DFT results

Formula  Case  Theory  Remark  Result
Si0.5Ge0.5(100)-(2×1), with one H on each dimer atom  reaction Si-H* + HfCl4 → Si-HfCl3* + HCl (ligand exchange on a hydrogen-ended surface), 1.22 nm² cell  transition-state theory on rev-vdW-DF2//r²SCAN+rVV10  not checked against measurements; one random arrangement of the alloy; the products lie above the transition state  log10 of the rate constant of crossing the barrier in s⁻¹ (from the adsorbed state, 300 °C) -0.5; log10 of the rate constant of crossing the barrier in s⁻¹ (from the adsorbed state, 400 °C) 1.6
clean Si(001)-(2×1) modelled with a four-dimer supercell  reaction AsH3(g) → AsH2* + H* (dissociative adsorption) at the two atoms of one dimer (bare Si and bare Si), 1.18 nm² simulation cell  transition-state theory on RPBE//r²SCAN+rVV10  r2SCAN+rVV10 missed its lab check on barriers  log10 of the rate constant of crossing the barrier in s⁻¹ (from the adsorbed state, 800 °C) 10.5; log10 of the rate constant of crossing the barrier in s⁻¹ (from the adsorbed state, 1000 °C) 10.8
α-cristobalite SiO2(101) with 4.9 single silanols per nm²  etch step (*O)3Si(OH) + H2O(g) + H2O(g) → (*O)2Si(OH)2 + *OH + H2O(g) (H2O breaking the Si-O back bond, with a second H2O as the proton's relay), 1.63 nm² cell  transition-state theory on r²SCAN+rVV10  this method missed its lab check on barriers; a higher saddle may lie on the way; the products lie above the transition state  log10 of the rate constant of crossing the barrier in s⁻¹ (from the adsorbed state, 25 °C) -14.9; log10 of the rate constant of crossing the barrier in s⁻¹ (from the adsorbed state, 250 °C) -3.3; log10 of the rate constant of crossing the barrier in s⁻¹ (from the adsorbed state, 600 °C) 2.9
β-Si3N4(0001) with 6.0 × 10¹⁴ NH2/cm² and 6.0 × 10¹⁴ NH/cm²  etch step (*N)2(*NH)GeF + HCl(g) → (*N)2GeClF···*NH2 (HCl adding across the Ge-N back bond (to *NH); Ge in place of the reacting Si atom), lateral cell size: 1.50 nm²  transition-state theory on rev-vdW-DF2//r²SCAN+rVV10  r2SCAN+rVV10 missed its lab check on barriers; a higher saddle may lie on the way; a proton is already shared or passed in the adsorbed state  log10 of the rate constant of crossing the barrier in s⁻¹ (from the adsorbed state, 25 °C) -5.4; log10 of the rate constant of crossing the barrier in s⁻¹ (from the adsorbed state, 250 °C) 2.6; log10 of the rate constant of crossing the barrier in s⁻¹ (from the adsorbed state, 600 °C) 6.8
clean m-HfO2(001)  etch step PF3(g) → F (on 2 Hf) + PF2 (on 1 Hf and 1 O) (PF3 breaking its P-F bond), in-plane supercell area: 1.06 nm2  transition-state theory on ωB97M-V//r²SCAN+rVV10  not checked against measurements; the surface is metastable, as it has a lower form  log10 of the rate constant of crossing the barrier in s⁻¹ (from the adsorbed state, 25 °C) 11.0; log10 of the rate constant of crossing the barrier in s⁻¹ (from the adsorbed state, 250 °C) 11.5; log10 of the rate constant of crossing the barrier in s⁻¹ (from the adsorbed state, 600 °C) 11.8